First-principles data

When As2CdNa2Sr (space group Pmc21) is calculated with r2SCAN+rVV10, the formation energy is -0.83 eV/atom.

We ran DFT (r2SCAN) on As3Ca3Pd2 (space group Cmcm) and found that its formation energy is -1.10 eV/atom.

When Al2B28Mg (space group Cm) is calculated with DFT (r2SCAN), the formation energy is -0.09 eV/atom.

When Cs4O12SrU3 (space group Im-3m) is calculated with DFT (r2SCAN), the formation energy is -3.00 eV/atom.

When Ba7CoCu7O24Sr (space group R3m) is calculated with DFT (r2SCAN), the formation energy is -1.52 eV/atom.

When PdVS2 (space group P-6m2) is calculated with DFT (r2SCAN), the formation energy is -0.82 eV/atom.

When Ba2MgTe3 (space group Pnma) is calculated with r2SCAN+rVV10, the formation energy is -1.76 eV/atom.

We ran DFT (r2SCAN) on Rb3PtH5 (space group P4/mbm) and found that its formation energy is -0.43 eV/atom.

We ran DFT (r2SCAN) on Sn4Sr2Y3 (space group P21/c) and found that its formation energy is -0.87 eV/atom.

When Fe3GaC (space group R-3m) is calculated with DFT (r2SCAN), the formation energy is 0.03 eV/atom.

When Br3LaNPu (space group C2/m) is calculated with r2SCAN+rVV10, the formation energy is -2.05 eV/atom.

When La6Ni2Rh (space group P21/c) is calculated with DFT (r2SCAN), the formation energy is -0.30 eV/atom.

When ordered Zr0.5Ti0.5Nb (space group P4mm) is calculated with DFT (r2SCAN), the formation energy is 0.05 eV/atom.

We ran DFT (r2SCAN) on PdPtAu2 (space group P4/mmm) and found that its formation energy is -0.01 eV/atom.

We ran DFT (r2SCAN) on Bi2Na2OTi2 (space group I4/mmm) and found that its formation energy is -1.11 eV/atom.

We ran DFT (r2SCAN) on La6Al2CO (space group Fm-3m) and found that its formation energy is -0.91 eV/atom.

When Al2In5Sc4 (space group P2/m) is calculated with DFT (r2SCAN), the formation energy is -0.48 eV/atom.

We ran DFT (r2SCAN) on Ge5Mn2Zr4 (space group Ibam) and found that its formation energy is -0.67 eV/atom.

We ran DFT (r2SCAN) on Ni5Zn (space group Pmmn) and found that its formation energy is -0.06 eV/atom.

We ran DFT (r2SCAN) on Sc2FeCoGa4 (space group Pm) and found that its formation energy is -0.45 eV/atom.

We ran DFT (r2SCAN) on Ca2Cu3Si (space group R-3m) and found that its formation energy is -0.21 eV/atom.

When C8H10CdCl2N4 (space group Pc) is calculated with r2SCAN+rVV10, the formation energy is -0.21 eV/atom.

We ran DFT (r2SCAN) on GaHfIrRh (space group I-4m2) and found that its formation energy is -0.94 eV/atom.

When BBi3O6 (space group Pnma) is calculated with DFT (r2SCAN), the formation energy is -1.56 eV/atom.